First-principles data

Ba$_{2}$Cu$_{2}$Cd$_{2}$S$_{5}$(100) [#12] was studied in r2SCAN+rVV10, where its surface energy equals 0.67 J/m².
Interstitial H in TiV$_{3}$C [#62] was studied in DFT-r2SCAN, where its change of the cell's net moment with one H atom added equals 0.00 μB.
HfTi$_{2}$(10-12) [#191] was studied in DFT-r2SCAN, where its work function equals 3.65 eV.
Within DFT-r2SCAN, ScZr$_{3}$Sb$_{2}$ [#107] is found to have an elongation of the equilibrium shape of 1, a flatness of the equilibrium shape of 1.157, a mean surface energy of the equilibrium shape of 1.27 J/m², a formation energy of a 5 nm particle of -0.555 eV per atom and a sphericity of the equilibrium shape of 0.92.